Calculated properties

Task: estimate the PBEsol+D3(BJ) result for Sn2GePb (I-42d, #122) (remark: doubtful: it includes the strain energy of another functional's geometry).
Answer: enthalpy of formation 0.1 eV atom⁻¹

Task: estimate the hybrid DFT (HSE06) result for Ti2FeCu9 (P4/mmm) (remark: doubtful: it relaxed to a cell whose proportions differ from the given one's by over 8%).
Answer: enthalpy of formation 0.1 eV atom⁻¹